- CsAgSc2S4 (space group R3m): r²SCAN E_form -1.69 eV per atom
- Tl2MoO6 (space group I-42m): r2SCAN+U E_form -1.28 eV per atom